formula, symmetry, system, functional, remark, result
InGaZnO4 quenched into the amorphous state at 270 K ps⁻¹, -, "O atom (bonded to 3 In and 1 Zn; 2.98 Å from the defect) at interstitial H (charge +1; as a hydroxyl; nearest metals Zn at 2.4 Å, Zn at 2.5 Å, Ga at 2.6 Å, In at 2.8 Å and Zn at 2.8 Å)", HSE06 on r²SCAN geometries, such values missed their lab check; a learned potential made the glass; includes a lasting rearrangement of the glass, quadrupole coupling C_Q of ¹⁷O 3.28 MHz
a-SiO2-coated a-InGaZnO4, -, In atom (bonded to 7 O at 2.07 to 2.48 Å; 6.4 Å into the amorphous InGaZnO4 from the interface) in a stack, PBEsol ΔSCF on HSE06 geometries, atoms' shifts narrowly missed their lab check; one small model of the interface, core-level In 3d binding-energy shift (relative to the mean line inside the amorphous InGaZnO4) 0.00 eV; initial-state part of the In 3d shift (relative to the mean line inside the amorphous InGaZnO4) 0.01 eV; final-state (screening) part of the In 3d shift (relative to the mean line inside the amorphous InGaZnO4) -0.01 eV
the aqueous oxidation of the Si-Si bond of SiH-Si under the dimer of a nine-atom cage cut from Si(100) and capped with H (a cluster model of silicon) by HO2⁻, -, "3 further explicit waters, etchant at 1 mol/L, multistep oxidation", LC-ωPBE-D3(BJ)/SMD//B3LYP-D4, this method missed its lab check, "Gibbs energy barrier at 25 °C (largest rise from the reactants or any minimum reached first) 75.3 kJ/mol; log10 of the Eyring rate per bond in s⁻¹ (25 °C, 1 mol/L of etchant) -0.4"
gas-phase DEA reaction MoCl2(NH2) + e⁻ → MoCl(NH2) + Cl⁻, -, -, PBE0-D3(BJ)//ωB97X-D3(BJ), not checked against measurements, thermochemical threshold energy at 0 K 0.67 eV
Ir (iridium), "Fm-3m, No. 225", "exchange of a solute Fe atom with a neighboring Ir vacancy, jump distance 2.72 Å, fractional displacement (0, 0.5, 0.5)", r²SCAN + a wind-force scattering model, this method missed its lab check; its sign is often wrong in transition metals, "electron-wind coefficient K, the wind's effective charge times the resistivity (negative if pushed along the electron flow) (current along the jump) 67 μΩ cm"
"OH⁻ formation from gaseous Y(OH)3 by electron-induced ion-pair dissociation, leaving Y(OH)2⁺", -, -, PBE0-D3(BJ)//ωB97X-D3(BJ), not checked against measurements, thermochemical threshold energy at 0 K 9.17 eV
TaI(ads) + H(ads) → Ta(ads) + HI(ads) on Al-terminated Al3Ta(110), -, -, harmonic transition-state theory on optB88-vdW//rev-vdW-DF2, the same calculation in rev-vdW-DF2 missed its lab check on barriers, "log10 of the backward rate constant in s⁻¹ (300 °C, per site at unit coverages) 12.7"
gaseous ZnCl(O2CH)⁻, -, "doublet, anion of: chloro(formato)zinc", ωB97X-D3(BJ), -, Hirshfeld charge on the Zn atom 0.09 e; Hirshfeld charge on the Cl atom -0.51 e; Hirshfeld charge on the formato ligand -0.59 e; Hirshfeld spin population on the Zn atom 0.81; Hirshfeld spin population on the Cl atom 0.09; Hirshfeld spin population on the formato ligand 0.10